Computed values

At the rev-vdW-DF2 level, the (110) surface of Ti4Nb4Rh in I4/mmm (13.6 Å film) (remark: doubtful: it includes the strain energy of another functional's geometry) shows a specific surface energy of 2.30 J m⁻². According to vdW-DF3-opt2, In substituting for Al (next to 3 Ag and 9 Al) in AgCuAl2 in P3m1 (1 in 18) has a N(E) within ~0.4 eV of EF of 0.305 states/eV per atom.